{"compound": "Ru(0001) (clean surface)", "system": "surface Ru atom (bonded to 9 Ru, and to Cl and Al of the adsorbate; level with the adsorbate-free surface's top heavy atom) beside reacted AlCl3 (split into AlCl2 (on Ru) and Cl (on Ru)), coverage 0.99 per nm²", "method": "r2SCAN ΔSCF on r2SCAN+rVV10 geometries", "remark": "its lab check passed, but had no case like this; other products may be lower", "Ru 3d5/2 BE (vs. EF, one-point calibration to experiment) [eV]": 279.79, "Ru 3d5/2 chemical shift referenced to the substrate's own Ru 3d5/2 line [eV]": -0.20, "initial-state component of the Ru 3d5/2 binding energy shift with respect to the substrate line [eV]": -0.16, "Ru 3d5/2 final-state shift vs. the substrate line [eV]": -0.04}